Calculated properties

Formula & System & Functional & Remark & Quadrupole coupling C_Q of ¹⁷O [MHz] \\
\hline
amorphous InGaZnO4 (cooled at 3 K/ps) & O atom (bonded to 2 In and 1 Ga; 2.93 Å from the defect) at interstitial H (charge -1; as H on metal; nearest metals Ga at 1.7 Å, Zn at 1.9 Å, Ga at 2.4 Å, Ga at 2.6 Å and Ga at 3.2 Å) & LAK on r2SCAN geometries & such values missed their lab check; a learned potential made the glass; usually not the lowest form at this charge & 4.59 \\